Calculated properties

Crystal, Space group, System, Method, Remark, Result
ZrTi3O8, P-4m2, at 4 GPa, DFT (PBE), -, mean electron effective mass 0.67 electron masses
NbO5Ta, Pmn21, -3% biaxial strain in the (001) plane, HSE06@PBE, -, calculated band gap 3.84 eV
N3Nb2Ta, I4/mmm, -, SevenNet-l3i5 (machine-learned potential), doubtful: it relaxed to a cell whose proportions differ from the given one's by over 8%, formation energy -0.95 eV per atom
B6N5P, Cm, -, GFN1-xTB (tight binding), doubtful, hole mass (harmonic mean over directions) 0.592 m_e
Cd3S2Se, P3m1, -3% biaxial strain in the (0001) plane, DFT (PBE), -, volume 26.3 Å³ per atom
Al2GaInN4, P-42m, -, PET-OMat-S (machine-learned potential), -, volume 12.1 Å³ per atom
In2LuMnNi4, R-3m, -, DFT (PBE), -, lattice constant a 4.402 Å; lattice constant c 21.85 Å; density 9.434 g/cm³; mean distance to the nearest neighbour 2.606 Å; shortest distance from Ni to its first shell of neighbours 2.541 Å; longest distance from Ni to its first shell of neighbours 3.068 Å
Li4NbO4, I4/m, +1.5% uniaxial strain along [100], DFT (PBEsol), -, "energy relative to the unstrained cell 0.483 meV/atom; uniaxial stress, positive in tension 1.188 GPa"